Calculated properties

dissociation of adsorbed Al(N(CH3)2)3I into adsorbed Al(N(CH3)2)3 and I on Al-terminated Al3Ta(110) by r2SCAN+rVV10//rev-vdW-DF2 (remark: this method puts whole depositions too far uphill) => energy change of the surface reaction, each species adsorbed on its own -0.62 eV
reaction Ru(CH2CHCHCH2)(PhEt)* + O* → Ru(CH2CHCHCH2)* + cyclo[C(CH2CH3)CH(O)CHCHCHCH]* on Ru(10-11), PhEt: ethylbenzene by rev-vdW-DF2 (remark: this method puts whole depositions too far uphill) => energy change of the surface reaction, each species adsorbed on its own 0.92 eV
amorphous SiO2 with 4.1 OH per nm², reaction [C2F3O2]* + Hf(NMe2)4 → NMe2* + [C2F3O2]Hf(NMe2)3 (Hf(NMe2)4 = tetrakis(dimethylamido)hafnium) at a full inhibitor layer of CF3COOH (bound by CF3COOH + OH* → C2O2F3* + H2O; 3.4 per nm²), less one molecule per cell,, 1.45 nm² cell by HSE06-D3(BJ)//r2SCAN+rVV10 (remark: not checked against measurements; one patch of a glass that a learned potential made; the slab has a lower form) => reaction energy from the separated reactants to the adsorbed products -1.03 eV
MoNF3* dissociation to MoNF2* and F* on the Mo/N termination of β-Mo2N(001) by optB88-vdW//rev-vdW-DF2 (remark: this method puts whole depositions too far uphill) => energy change of the surface reaction, each species adsorbed on its own 0.49 eV
F-covered monoclinic HfO2(-111), 18.3 F atoms/nm², ligand transfer F* + BBr3 → Br* + BFBr2, which hands Br to a top Hf atom (originally bonded to 5 F and 3 O), 1.31 nm² cell by r2SCAN+rVV10 (remark: not checked against measurements; a surface atom is also pulled from its site; the starting site has a lower form; the surface is metastable, as it has a lower form) => reaction energy before product desorption, relative to the separated reactants -0.14 eV
transformation of surface-bound Ti(NH3)Cl4 into surface-bound Ti(HCl)(NH2)Cl3 on the nitrogen/titanium-terminated (100) face of TiN by r2SCAN+rVV10//rev-vdW-DF2 (remark: this method puts whole depositions too far uphill) => energy change of the surface reaction, each species adsorbed on its own 1.46 eV
step SiH4* + F* → SiH3* + HF* on TaSi2(10-12) with Si termination by rev-vdW-DF2 (remark: not checked against measurements) => energy change of the surface reaction, each species adsorbed on its own 0.91 eV
the reaction Al(acac)Cl* → AlCl* + acac* on Al/Co-terminated CoAl(110), acac: acetylacetonate by rev-vdW-DF2 (remark: this method puts whole depositions too far uphill; the program warned about an electronic state) => energy change of the surface reaction, each species adsorbed on its own 0.51 eV
chain-breaking step C6* → CCCC* + C2* on the Co/Si-terminated CoSi(100) slab, chain-C6: a chain of bare carbon atoms by RPBE//rev-vdW-DF2 (remark: not checked against measurements) => energy change of the surface reaction, each species adsorbed on its own 0.77 eV
methyl-terminated OSG (SiCOH) with Me/Si ≈ 0.67 (Si27C18O45H54 cell), reaction Si-CH3 + HBr → Si-Br + CH4 of one molecule with one Si-CH3 bond, at one 1.85 Å bond picked for a low product, with the attacked Si bonded to 3 O and 1 C, and the leaving C to 3 H and 1 Si at angles of 111°, 111° and 111° to the bond by PBE0-D3(BJ) on r2SCAN+rVV10 geometries (remark: the same calculation in r2SCAN+rVV10 missed its lab check on reaction energies; the glass is a bond-switching model) => energy change on reaction (starting from the free gas and the empty glass, by-product lost to the gas phase, negative if energetically favoured) -1.09 eV
the reaction RhCl(CO)* → RhCl* + CO* on Rh(111) precovered with 3.0 Cl per nm², 1.01 nm² cell by RPBE//rev-vdW-DF2 (remark: this method puts whole depositions too far uphill) => energy change of the surface reaction, each species adsorbed on its own 0.52 eV
elementary step SiCl2I2* + * → SiCl2I* + I* on NiSi2(111) with Si termination by rev-vdW-DF2 (remark: not checked against measurements) => energy change of the surface reaction, each species adsorbed on its own -1.24 eV
reaction Ti(CH3CH(CH3)O)(CH3C(CH3)O)* → Ti(CH3CH(CH3)O)* + CH3C(CH3)O* on Si-terminated C54-TiSi2(111) by rev-vdW-DF2 (remark: this method puts whole depositions too far uphill) => energy change of the surface reaction, each species adsorbed on its own 0.13 eV
the reaction Ni(EtCp)* + O* → Ni* + cyclo[C(CH2CH3)(O)CHCHCHCH]* on Ni(111) by rev-vdW-DF2 (remark: this method puts whole depositions too far uphill) => energy change of the surface reaction, each species adsorbed on its own 1.26 eV
Si(100)-(2×1), with one H on each dimer atom, reaction RuCpEt(CO)2 → Ru(C5H5)Et(CO)* + CO (RuCpEt(CO)2 = dicarbonyl(cyclopentadienyl)(ethyl)ruthenium), 1.18 nm² cell by r2SCAN+rVV10 (remark: not checked against measurements) => reaction energy from the separated reactants to the adsorbed products 0.28 eV, reaction energy including product desorption, relative to the separated reactants 0.43 eV, E_des of the gaseous product 0.14 eV
otherwise H-covered Si(001)-2×1, reaction SiHCl(g) → SiHCl* (addition to dangling bonds; the Si atom bridges the two sites) at the two atoms of one dimer (bare Ge and bare Ge), 2.36 nm² cell by r2SCAN+rVV10 (remark: not checked against measurements; other bonds change too) => energy of the product relative to the separated reactants -2.13 eV